First-principles data

compound, space group, theory, result
Ag2GaNbO2(AsO4)2, Pna21, r2SCAN+rVV10, bulk modulus B0 65 GPa
W2Re4Ir, "Cmcm, orthorhombic", "r2SCAN, with independent particles", thin-film extinction coefficient (k) at λ = 365 nm 3.15; real part of the film's complex refractive index at 365 nm 3.48
CsInAs4, "C2, monoclinic", HSE06, calculated Eg^dir 1.71 eV
CsBaBi, Pnma, r2SCAN, modulus of rigidity 7 GPa; Young's modulus E 19 GPa